Q: What does LAK on r2SCAN geometries give for an H atom (of a hydroxyl; nearest O at 1.005 and 1.70 Å; its O has Ga at 1.89 Å (which has 4 O), Ga at 1.89 Å (4 O)) at interstitial H (charge +1; as a hydroxyl; nearest metals Ga at 2.4 Å, Zn at 2.6 Å, Ga at 2.6 Å, Ga at 3.1 Å and Zn at 3.1 Å) in InGaZnO4 in the amorphous phase (remark: such values missed their lab check, which had only other elements; a learned potential made the glass)?
A: The nuclear quadrupole coupling constant C_Q of ²H is 0.182 MHz and the quadrupolar asymmetry is 0.11.